BPTi2 in #194 by DFT-PBEsol (remark: without LO-TO splitting) -> top optical phonon 588 cm⁻¹